{"compound": "Si(OEt)4 adsorbed on amorphous InGaZnO4 with 6.9 OH per nm²", "system": "intact molecule, surface coverage 0.86 nm^-2", "method": "RPBE-D3//r2SCAN+rVV10", "remark": "not checked against measurements; partly dissociated, with a bond stretched by over 18%; one small patch, and a learned potential made the glass; the surface is metastable, as it has a lower form; a bond of the surface opens", "adsorption energy (negative if bound) [eV]": -1.41}
{"compound": "α-quartz SiO2", "space_group": "P3221", "system": "As dopant on a Si site complexed with an O vacancy (AsSi–VO), total spin moment of 0 μB in the +1 charge state and 1 μB in the 0 charge state, with a metastable structure in the 0 charge state", "method": "r2SCAN + one-dimensional multiphonon theory with HSE06 coupling", "remark": "one vibration describes it poorly; from an extrapolated curve; near or past the s-wave limit, so it only shows fast capture; such values missed their lab check badly, and real capture can be far faster", "σn(T = 300 K) for direct multiphonon capture of an electron at a defect of charge +1 [cm²]": 4e-14}